Simulation summary

1. Cl–Si(111) (one Si–Cl bond per top-layer atom), C atom (in C2H6In; bonded to 3 H and In; one of 2 alike) of reacted InMe3 (split into C2H6ClIn (with Cl from the slab, with no bond to the surface) and CH3 (on Si)), at a coverage of 0.87/nm²: r²SCAN ΔSCF on r²SCAN+rVV10 geometries (remark: not checked against measurements; other products may be lower) core-level C 1s binding-energy shift (relative to C bonded to 3 H and In in gaseous InMe3) -0.55 eV, initial-state part of the C 1s shift (relative to C bonded to 3 H and In in gaseous InMe3) 0.65 eV, final-state (screening) part of the C 1s shift (relative to C bonded to 3 H and In in gaseous InMe3) -1.20 eV
2. gas-phase dissociation Sb(OEt)3⁺ (rearranged) → Sb(OEt)2⁺ + OEt: ωB97M-V//ωB97X-D3(BJ) (remark: not checked against measurements; a structure keeps a stray imaginary mode) dissociation energy at 0 K 1.63 eV